{"compound": "β-tungsten monoboride", "space_group": "Cmcm", "method": "PET-MAD-S 1.6 (machine-learned potential)", "formation energy [eV/atom]": -0.4, "measured": "WB (α, tetragonal Bg α-MoB-type, I41/amd): formation enthalpy -63 kJ/mol (298 K)"}
{"compound": "TiSnSi2O8", "space_group": "P3", "method": "PBE", "formation energy [eV/atom]": -2.3}
{"compound": "Ti2NbN3", "space_group": "I4/mmm", "method": "LDA", "remark": "doubtful: it includes the strain energy of another functional's geometry", "formation energy [eV/atom]": -2.2}
{"compound": "Sr4Hf2ZrTiO12", "space_group": "P4/m", "method": "MACE-MPA-0+D3(BJ) (machine-learned potential)", "formation energy [eV/atom]": -3.5}
{"compound": "CdSn5O6", "space_group": "Pmm2", "method": "RPBE+D3", "remark": "doubtful: it includes the strain energy of another functional's geometry", "formation energy [eV/atom]": -1.1}
{"compound": "HfPtS4", "system": "sheet", "method": "PW91", "remark": "doubtful: it includes the strain energy of another functional's geometry", "formation energy [eV/atom]": -1.0}
{"compound": "Mg3ZnO4", "space_group": "I4/mmm", "method": "MACE-MPA-0 (machine-learned potential)", "formation energy [eV/atom]": -2.5}
{"compound": "2H-tantalum disulfide", "space_group": "P63/mmc", "system": "two-dimensional structure, layer number N = 1", "method": "PW91", "remark": "doubtful: it includes the strain energy of another functional's geometry", "formation energy [eV/atom]": -1.1}